{"formula": "WMoS4", "case": "sheet", "xc": "PBEsol", "ionization potential (IP) [eV]": 5.82}
{"formula": "VS2", "case": "free-standing 2D crystal, at the lattice parameters of TaS2", "xc": "PBE", "ionization potential (IP) [eV]": 5.93}
{"formula": "AsSbSeTe2", "case": "free-standing 2D crystal", "xc": "HSE06", "ionization potential (IP) [eV]": 5.27}
{"formula": "CaI2", "case": "free-standing 2D crystal", "xc": "rSCAN", "ionization potential (IP) [eV]": 7.11}
{"formula": "Na2H6SnS6", "case": "free-standing 2D crystal", "xc": "HSE06@PBE", "ionization potential (IP) [eV]": 6.45}
{"formula": "In3GaS4", "case": "sheet", "xc": "LDA", "remark": "doubtful", "ionization potential (IP) [eV]": 6.57}
{"formula": "Ga3P2N", "case": "free-standing 2D crystal", "xc": "PBEsol", "ionization potential (IP) [eV]": 4.93}
{"formula": "Bi2S3", "case": "free-standing 2D crystal, at the lattice parameters of Bi2Se3", "xc": "LDA", "ionization potential (IP) [eV]": 6.63}
{"formula": "ordered In0.5Ga0.5Te", "case": "free-standing 2D crystal", "xc": "revPBE", "remark": "doubtful", "ionization potential (IP) [eV]": 5.13}
{"formula": "BiSb3S3Te3", "case": "free-standing 2D crystal, ε_biax = +1.5% in plane", "xc": "HSE06", "remark": "doubtful", "ionization potential (IP) [eV]": 5.40}
{"formula": "GeInSbSe4", "case": "free-standing 2D crystal", "xc": "HSE06@PBE", "remark": "doubtful", "ionization potential (IP) [eV]": 5.49}
{"formula": "WMoS2Se2", "case": "free-standing 2D crystal, ε_biax = +2.25% in plane", "xc": "r2SCAN", "ionization potential (IP) [eV]": 5.61}